DFT results

formula & symmetry & theory & formation enthalpy [eV atom⁻¹] & expt. \\
\hline
Al$_{5}$O$_{6}$(AsO$_{4}$) & Pmn2$_{1}$ & DFT (r2SCAN) & -2.85 & - \\
CsTa₆C₃Se₆ & P-31m & DFT (r2SCAN) & -0.98 & - \\
Pb$_{3}$CdI$_{8}$ & R$\bar{3}$m & r²SCAN+rVV10 & -0.72 & - \\
fayalite (Fe$_{2}$SiO$_{4}$) & - & r²SCAN+U & -2.20 & formation enthalpy -343.7 kcal/mol (298 K) \\
In2Te5 & Cc & HSE06+D3 & -0.26 & In2Te5 (phase not stated): formation enthalpy -0.2596 eV/atom (298.15 K) \\
Ag$_{11}$Sb & C2/m & DFT (r2SCAN) & 0.03 & - \\
Sr$_{6}$Mn$_{2}$Fe$_{2}$O$_{13}$ & Cmmm & r²SCAN+U & -2.60 & - \\
Ta$_{3}$V$_{14}$S$_{32}$ & P3m1 & DFT (r2SCAN) & -1.11 & - \\